Calculated properties

formula & case & theory & remark & result \\
\hline
BCl$_3$* → BCl$_2$* + Cl* on Cu(111) & - & harmonic transition-state theory on RPBE//rev-vdW-DF2 & the reactant is unbound in this method, so this means little & log10(k$_f$/s⁻¹) at 200 °C 10.7; log10(k$_f$/s⁻¹) at 300 °C 11.1; log10(k$_f$/s⁻¹) at 400 °C 11.4 \\
surface step CH$_3$* + O* → CH$_2$* + OH* on the (10$\bar{1}$5) face of ruthenium & - & harmonic transition-state theory on rev-vdW-DF2 & this method missed its lab check on barriers & log₁₀(k$_1$/s⁻¹), forward step, per site with θ = 1 for each adsorbed reactant, T = 200 °C -1.4; log₁₀(k$_1$/s⁻¹), forward step, per site with θ = 1 for each adsorbed reactant, T = 300 °C 1.0; log₁₀(k$_1$/s⁻¹), forward step, per site with θ = 1 for each adsorbed reactant, T = 400 °C 2.7; log10 of the reverse rate constant in s⁻¹ at 300 °C, per site at unit coverages 3.3 \\
dissociation of adsorbed RhCl3 into adsorbed RhCl2 and Cl on the Al/Rh-terminated RhAl(110) surface & - & harmonic transition-state theory on RPBE//rev-vdW-DF2 & it probably has a faster way to split & log10(k$_f$/s⁻¹) at 200 °C 12.1; log10(k$_f$/s⁻¹) at 300 °C 12.2; log10(k$_f$/s⁻¹) at 400 °C 12.2; log10 of the reverse rate constant in s⁻¹ at 300 °C, per site at unit coverages 4.0; reactive sticking coefficient at 300 °C (log10) 0.0 \\
loss of one H atom from adsorbed CH$_3$CH to the surface, forming CH$_2$CH* and H*, on Si-terminated Mo$_3$Si(110) & - & harmonic transition-state theory on RPBE//rev-vdW-DF2 & - & log10(k$_f$/s⁻¹) at 200 °C 6.5; log10(k$_f$/s⁻¹) at 300 °C 7.6; log10(k$_f$/s⁻¹) at 400 °C 8.3; log10 of the reverse rate constant in s⁻¹ at 300 °C, per site at unit coverages 11.0 \\
reaction Ti(N(CH3)2)2Cl2* + Al(N(CH3)2)2* → Al(N(CH3)2)2Cl* + Ti(N(CH3)2)2Cl* on Al-terminated Al3Ti(110) & - & harmonic transition-state theory on optB88-vdW//rev-vdW-DF2 & the same calculation in rev-vdW-DF2 missed its lab check on barriers & log₁₀(k$_1$/s⁻¹), forward step, per site with θ = 1 for each adsorbed reactant, T = 200 °C 3.6; log₁₀(k$_1$/s⁻¹), forward step, per site with θ = 1 for each adsorbed reactant, T = 300 °C 5.3; log₁₀(k$_1$/s⁻¹), forward step, per site with θ = 1 for each adsorbed reactant, T = 400 °C 6.4; log10 of the reverse rate constant in s⁻¹ at 300 °C, per site at unit coverages 2.5 \\
reaction Ir(C2H4)2(Cp)* + H* → Ir(C2H4)2* + CpH* on Ir(211) & - & harmonic transition-state theory on RPBE//rev-vdW-DF2 & the path may rise further; a lower path, on which other bonds change too, may exist; only an estimate, as no saddle converged & log₁₀(k$_1$/s⁻¹), forward step, per site with θ = 1 for each adsorbed reactant, T = 200 °C 2.9; log₁₀(k$_1$/s⁻¹), forward step, per site with θ = 1 for each adsorbed reactant, T = 300 °C 4.7; log₁₀(k$_1$/s⁻¹), forward step, per site with θ = 1 for each adsorbed reactant, T = 400 °C 6.0; log10 of the reverse rate constant in s⁻¹ at 300 °C, per site at unit coverages -16.1 \\
reaction Ti(N(CH3)2)4* → Ti(CH3NCH2)(N(CH3)2)3* + H* on Si-terminated C54-TiSi2(111) precovered with 8.8 Si per nm² & surface cell area 1.82 nm² & harmonic transition-state theory on RPBE//rev-vdW-DF2 & the barrier may be far too high, as the path may not begin at the reactant's lowest pose; the search may have missed a lower arrangement of the layer; may be too fast, as any rise to the separated fragments isn't counted; the reactant is unbound in this method, so this means little & log10(k$_f$/s⁻¹) at 200 °C 4.5; log10(k$_f$/s⁻¹) at 300 °C 6.2; log10(k$_f$/s⁻¹) at 400 °C 7.4 \\
cleavage of iodine from surface-bound SiH$_2$I$_2$, with SiH$_2$I and I both staying adsorbed, on tetragonal MoSi$_2$(112) terminated by silicon & - & harmonic transition-state theory on r2SCAN+rVV10//rev-vdW-DF2 & the same calculation in rev-vdW-DF2 missed its lab check on barriers & log10(k$_f$/s⁻¹) at 200 °C 10.2; log10(k$_f$/s⁻¹) at 300 °C 10.5; log10(k$_f$/s⁻¹) at 400 °C 10.8; log10 of the reverse rate constant in s⁻¹ at 300 °C, per site at unit coverages -2.4; reactive sticking coefficient at 300 °C (log10) -1.0 \\
scission of surface-bound AlH(CH$_3$)$_2$Cl into surface-bound AlH(CH$_3$)Cl and CH$_3$ on the Al/Ir termination of IrAl(110) & - & harmonic transition-state theory on RPBE//rev-vdW-DF2 & a bond is so stretched that an adsorbate may be little more than its pieces; the barrier may be far too high, as the path may not begin at the reactant's lowest pose; no saddle, as the path falls straight to the products & log10(k$_f$/s⁻¹) at 200 °C 11.1; log10(k$_f$/s⁻¹) at 300 °C 11.5; log10(k$_f$/s⁻¹) at 400 °C 11.7; log10 of the reverse rate constant in s⁻¹ at 300 °C, per site at unit coverages 5.8 \\
surface step Rh(CH$_2$CHCH$_2$)$_2$* + O* → Rh(CH$_2$CHCH$_2$)(CH$_2$CHCH)* + OH* on the (211) face of rhodium & - & harmonic transition-state theory on r2SCAN+rVV10//rev-vdW-DF2 & the same calculation in rev-vdW-DF2 missed its lab check on barriers; the slab's lower magnetic state isn't used & log₁₀(k$_1$/s⁻¹), forward step, per site with θ = 1 for each adsorbed reactant, T = 200 °C -0.5; log₁₀(k$_1$/s⁻¹), forward step, per site with θ = 1 for each adsorbed reactant, T = 300 °C 2.0; log₁₀(k$_1$/s⁻¹), forward step, per site with θ = 1 for each adsorbed reactant, T = 400 °C 3.8; log10 of the reverse rate constant in s⁻¹ at 300 °C, per site at unit coverages -2.6 \\
reaction Ta(HN(CH3)2)(N(CH3)2)2N* → Ta(N(CH3)2)2N* + HN(CH3)2* on N-terminated ε-TaN(10-11) & - & harmonic transition-state theory on r2SCAN+rVV10//rev-vdW-DF2 & the same calculation in rev-vdW-DF2 missed its lab check on barriers & log10(k$_f$/s⁻¹) at 200 °C 5.7; log10(k$_f$/s⁻¹) at 300 °C 7.3; log10(k$_f$/s⁻¹) at 400 °C 8.4; log10 of the reverse rate constant in s⁻¹ at 300 °C, per site at unit coverages -5.0 \\
acac-release step SiH$_2$OC(CH$_3$)(CHC(CH$_3$)(O))* ⟶ acac* + SiH$_2$* at the Mo(111) surface & acac: acetylacetonate & harmonic transition-state theory on r2SCAN+rVV10//rev-vdW-DF2 & the same calculation in rev-vdW-DF2 missed its lab check on barriers; the barrier may be too low, as DFT didn't follow the whole path & log10(k$_f$/s⁻¹) at 200 °C 8.4; log10(k$_f$/s⁻¹) at 300 °C 9.2; log10(k$_f$/s⁻¹) at 400 °C 9.8; log10 of the reverse rate constant in s⁻¹ at 300 °C, per site at unit coverages 4.0 \\
CCHCHCCHC* → CCHCHC* + CHC* on Co(0001) & - & harmonic transition-state theory on rev-vdW-DF2 & this method missed its lab check on barriers; the saddle has no imaginary mode on a rigid slab; the barrier may be too low, as DFT didn't follow the whole path & log10(k$_f$/s⁻¹) at 200 °C 3.6; log10(k$_f$/s⁻¹) at 300 °C 5.3; log10(k$_f$/s⁻¹) at 400 °C 6.6; log10 of the reverse rate constant in s⁻¹ at 300 °C, per site at unit coverages 4.6 \\
reaction CO* → C* + O* on Si-terminated CoSi2(111) precovered with 16.1 Si per nm² & surface cell area 1.12 nm² & harmonic transition-state theory on r2SCAN+rVV10//rev-vdW-DF2 & the same calculation in rev-vdW-DF2 missed its lab check on clean surfaces' barriers & log10(k$_f$/s⁻¹) at 200 °C -5.6; log10(k$_f$/s⁻¹) at 300 °C -2.6; log10(k$_f$/s⁻¹) at 400 °C -0.5; reactive sticking coefficient at 300 °C (log10) -15.6 \\
surface reaction NH$_3$* + F* → NH$_2$* + HF* on the Ru/Si-terminated (110) surface of CsCl-type RuSi & - & harmonic transition-state theory on r2SCAN+rVV10//rev-vdW-DF2 & the same calculation in rev-vdW-DF2 missed its lab check on barriers & log₁₀(k$_1$/s⁻¹), forward step, per site with θ = 1 for each adsorbed reactant, T = 200 °C -3.3; log₁₀(k$_1$/s⁻¹), forward step, per site with θ = 1 for each adsorbed reactant, T = 300 °C -0.5; log₁₀(k$_1$/s⁻¹), forward step, per site with θ = 1 for each adsorbed reactant, T = 400 °C 1.4; log10 of the reverse rate constant in s⁻¹ at 300 °C, per site at unit coverages 10.4 \\
the reaction SiHOCH(CH2N(CH3)2)(CH3)* → SiOCH(CH2N(CH3)2)(CH3)* + H* on Ni/Si-terminated NiSi(010) (axes b < a < c) & - & harmonic transition-state theory on optB88-vdW//rev-vdW-DF2 & the same calculation in rev-vdW-DF2 missed its lab check on barriers; the surface itself rearranges; the barrier may be too low, as DFT didn't follow the whole path & log10(k$_f$/s⁻¹) at 200 °C 6.4; log10(k$_f$/s⁻¹) at 300 °C 7.6; log10(k$_f$/s⁻¹) at 400 °C 8.5; log10 of the reverse rate constant in s⁻¹ at 300 °C, per site at unit coverages 5.6 \\